{"compound": "amorphous SiO2 with a surface OH density of 4.1 nm⁻²", "system": "Ru atom (bonded to 2 O of the surface) of the adsorbed product of the step O-H* + O-Ru(C5H5)* → (O)2Ru* + CpH (earlier: RuCp2 binds at O-H and loses Cp as CpH), adsorption density 0.69 nm⁻²", "method": "r2SCAN on r2SCAN+rVV10 geometries", "remark": "one small patch, and a learned potential made the glass; the surface is metastable, as it has a lower form; the product may have lower forms; less sure, as electrons probably drifted into a level that the hole pulls down", "Ru Bader charge (core-hole state, incl. hole charge) [e]": 1.20, "spin moment on the ruthenium atom in the core-hole final state [μ_B]": 2.48, "Bader electrons gained by the adsorbate upon core-hole creation (overestimates the charge transfer)": 0.93}
{"compound": "excess Ru atom in non-crystalline SnO2", "system": "charge state q = 0, lowest-energy site per supercell, averaged over supercells", "method": "r²SCAN", "remark": "a learned potential made the glass; charge or spin leaves the guest in some cells", "Bader effective charge of Ru, positive for electron loss [e]": 1.19, "net spin magnetization [μ_B]": 1}
{"compound": "adsorbate-free W(110)", "system": "Ru atom (bonded to 6 C, and to 4 W of the surface) of intact adsorbed RuCp2, adsorption density 0.88 nm⁻²", "method": "r2SCAN on r2SCAN+rVV10 geometries", "remark": "partly dissociated, with a bond stretched by over 18%", "net Bader charge of the ruthenium atom in the ground state [e]": -0.09, "Ru Bader charge (core-hole state, incl. hole charge) [e]": -0.32, "Bader electrons gained by the adsorbate upon core-hole creation (overestimates the charge transfer)": 1.07}
{"compound": "an extra Ru atom in amorphous Y2O3", "system": "charge +4, mean over cells' lowest sites", "method": "r²SCAN", "remark": "a learned potential made the glass", "Bader effective charge of Ru, positive for electron loss [e]": 1.65, "net spin magnetization [μ_B]": 2}
{"compound": "pristine AlN(10-10)", "system": "Ru atom (bonded to 9 C, and to Al of the surface) of intact adsorbed Ru(EtCp)2, adsorption density 0.59 nm⁻²", "method": "r2SCAN on r2SCAN+rVV10 geometries", "remark": "partly dissociated, with a bond stretched by over 18%", "net Bader charge of the ruthenium atom in the ground state [e]": 0.11, "Ru Bader charge (core-hole state, incl. hole charge) [e]": -0.07, "Bader electrons gained by the adsorbate upon core-hole creation (overestimates the charge transfer)": 0.25}
{"compound": "excess Ru atom in non-crystalline Ta3N5", "system": "in charge state 0, mean value across supercells", "method": "r²SCAN", "remark": "a learned potential made the glass", "QTAIM charge of Ru at the start of migration [e]": 0.51, "total magnetic moment in the initial state of migration [μ_B]": 0.0, "distance from Ru to its nearest atom at the start of migration [Å]": 2.03, "strain energy of the glass in the initial state of migration [eV]": 1.73}
{"compound": "excess Ru atom in non-crystalline As2Se3", "system": "charge state q = -1, lowest-energy site per supercell, averaged over supercells", "method": "r²SCAN", "remark": "a learned potential made the glass; the guest binds to a flaw of the glass in some cells", "Bader effective charge of Ru, positive for electron loss [e]": 0.29, "net spin magnetization [μ_B]": 1}
{"compound": "Pd2Si", "space_group": "P-62m", "system": "Ru on Si's site, the lowest of the inequivalent sites", "method": "r²SCAN", "QTAIM atomic charge q(Ru) [e]": 0.07, "magnetic moment on the Ru atom [μ_B]": 1.78, "Ω_rel [Å3]": 10.8, "nearest Ru–Pd separation [Å]": 2.54, "nearest Ru–Si separation [Å]": 2.55}
{"compound": "excess Ru atom in non-crystalline Sc2O3", "system": "in charge state +2, mean value across supercells", "method": "r²SCAN", "remark": "a learned potential made the glass", "QTAIM charge of Ru at the start of migration [e]": 1.02, "total magnetic moment in the initial state of migration [μ_B]": 1, "distance from Ru to its nearest atom at the start of migration [Å]": 2.01, "strain energy of the glass in the initial state of migration [eV]": 2.63}
{"compound": "adsorbate-free Ru(0001)", "system": "surface Ru atom (bonded to 9 Ru, and to W of the adsorbate; 0.1 Å above the adsorbate-free surface's top heavy atom) beside reacted WCl6 (split into Cl4W (on Ru) and 2 × Cl (on Ru)), adsorption density 0.99 nm⁻²", "method": "r2SCAN on r2SCAN+rVV10 geometries", "remark": "other products may be lower", "net Bader charge of the ruthenium atom in the ground state [e]": -0.17, "Ru Bader charge (core-hole state, incl. hole charge) [e]": -0.46}